Compound	Method	Remark	D-band centre of top-layer Co relative to the Fermi level [eV]	D-band centre of top-layer Ta relative to the Fermi level [eV]
Co(0001) with Ta in a quarter of its top layer	RPBE	the added element's arrangement is assumed	-1.30	0.14